DFT results

[r2SCAN meta-GGA] amorphous indium-zinc oxide (1:3 In:Zn), O atom (bonded to 1 In and 3 Zn; 2.84 Å from the defect) at an O vacancy (charge +2; the missing O was bonded to 2 In and 2 Zn; nearest metals In at 2.4 Å, In at 2.5 Å, Zn at 2.5 Å, Zn at 2.9 Å and Zn at 2.9 Å) (remark: not checked against measurements; a learned potential made the glass; without the cell's charged background, about 0.2 eV higher per unit of positive charge; with the core hole its sign may differ): initial-state contribution to the O 1s binding energy shift from the average over O atoms in the defect-free film = -0.08 eV, initial-state O 1s core-level binding energy shift relative to the same atom in the defect-free structure = 0.14 eV
[r2SCAN meta-GGA] amorphous indium-gallium oxide (2:1 In:Ga), O atom (bonded to 2 In and 1 Ga; 3.45 Å from the defect) at interstitial H (charge +1; as a hydroxyl; nearest metals Ga at 2.3 Å, In at 2.4 Å, Ga at 2.6 Å, In at 3.0 Å and In at 3.4 Å) (remark: not checked against measurements; a learned potential made the glass; without the cell's charged background, about 0.2 eV higher per unit of positive charge; with the core hole its sign may differ): initial-state contribution to the O 1s binding energy shift from the average over O atoms in the defect-free film = 0.02 eV, initial-state O 1s core-level binding energy shift relative to the same atom in the defect-free structure = 0.37 eV
[r2SCAN meta-GGA] amorphous In-Ga-Zn-O (In:Ga:Zn = 2:3:1), O atom (bonded to 3 Ga; 3.16 Å from the defect) at an O vacancy (charge +2; the missing O was bonded to 1 In and 2 Ga; nearest metals In at 2.0 Å, Ga at 2.3 Å, Ga at 2.5 Å, Ga at 3.5 Å and Ga at 3.7 Å) (remark: not checked against measurements; a learned potential made the glass; includes a lasting rearrangement of the glass; without the cell's charged background, about 0.2 eV higher per unit of positive charge; with the core hole its sign may differ): initial-state contribution to the O 1s binding energy shift from the average over O atoms in the defect-free film = -0.16 eV, initial-state O 1s core-level binding energy shift relative to the same atom in the defect-free structure = -0.15 eV
[r2SCAN meta-GGA] amorphous Ga-Zn oxide (Ga:Zn = 5:1), O vacancy (charge +2) (remark: not checked against measurements; a learned potential made the glass; without the cell's charged background, about 0.2 eV higher per unit of positive charge; with the core hole its sign may differ; some sites include a lasting rearrangement of the glass): site-averaged initial-state chemical shift of the O 1s binding energy (mean for neighbouring O atoms up to 4 Å from the defect, relative to their own defect-free values, 35 defect sites) = 0.19 eV, lowest of 35 per-site averages of the initial-state O 1s XPS binding energy shift for oxygen within 4 Å of the defect, with respect to the same atoms in its absence = -0.29 eV, maximum over 35 defect sites of the mean initial-state O 1s core-level binding-energy shift of O atoms within 4 Å of the defect, relative to the same atoms without the defect = 0.46 eV
[r2SCAN meta-GGA] amorphous In-Ga-Zn oxide (In:Ga:Zn = 2:1:3), O atom (bonded to 1 In, 1 Ga and 2 Zn; 2.64 Å from the defect) at an O vacancy holding one H (charge -1; as H on metal; the missing O was bonded to 3 In and 1 Zn; nearest metals In at 2.0 Å, Zn at 2.4 Å, In at 2.4 Å, In at 2.5 Å and Zn at 2.9 Å) (remark: not checked against measurements; a learned potential made the glass; metals trap two of the electrons, and in HSE06 such forms are almost never as stable as charge +1; includes a lasting rearrangement of the glass; without the cell's charged background, about 0.2 eV higher per unit of positive charge; with the core hole its sign may differ): initial-state contribution to the O 1s binding energy shift from the average over O atoms in the defect-free film = 0.61 eV, initial-state O 1s core-level binding energy shift relative to the same atom in the defect-free structure = 0.17 eV
[r2SCAN meta-GGA] amorphous In-Ga-Zn oxide (In:Ga:Zn = 1:2:1), O atom (bonded to 1 In and 2 Ga; 3.06 Å from the defect) at interstitial H (charge -1; as a hydroxyl; nearest metals In at 2.6 Å, In at 2.6 Å, Ga at 2.7 Å, Ga at 2.8 Å and Ga at 3.0 Å) (remark: not checked against measurements; a learned potential made the glass; metals trap two of the electrons, and in HSE06 such forms are almost never as stable as charge +1; includes a lasting rearrangement of the glass; without the cell's charged background, about 0.2 eV higher per unit of positive charge; with the core hole its sign may differ): initial-state contribution to the O 1s binding energy shift from the average over O atoms in the defect-free film = 0.01 eV, initial-state O 1s core-level binding energy shift relative to the same atom in the defect-free structure = 0.02 eV
[r2SCAN meta-GGA] amorphous In-Zn oxide (In:Zn = 2:1), O atom (bonded to 1 In and 2 Zn; 3.78 Å from the defect) at interstitial H (charge +1; as a hydroxyl; nearest metals Zn at 2.3 Å, In at 2.6 Å, In at 2.7 Å, In at 2.7 Å and In at 2.8 Å) (remark: not checked against measurements; a learned potential made the glass; the structure isn't a minimum in HSE06; without the cell's charged background, about 0.2 eV higher per unit of positive charge; with the core hole its sign may differ): initial-state contribution to the O 1s binding energy shift from the average over O atoms in the defect-free film = -0.13 eV, initial-state O 1s core-level binding energy shift relative to the same atom in the defect-free structure = 0.17 eV
[r2SCAN meta-GGA] amorphous In-Ga-Zn-O (In:Ga:Zn = 1:3:6), O atom (bonded to 1 In and 3 Zn; 3.92 Å from the defect) at interstitial H (charge -1; as H on metal; nearest metals Zn at 1.6 Å, Zn at 1.9 Å, Zn at 2.7 Å, Ga at 2.9 Å and Zn at 3.3 Å) (remark: not checked against measurements; a learned potential made the glass; usually not the lowest form at this charge; includes a lasting rearrangement of the glass; without the cell's charged background, about 0.2 eV higher per unit of positive charge; with the core hole its sign may differ): initial-state contribution to the O 1s binding energy shift from the average over O atoms in the defect-free film = -0.16 eV, initial-state O 1s core-level binding energy shift relative to the same atom in the defect-free structure = -0.19 eV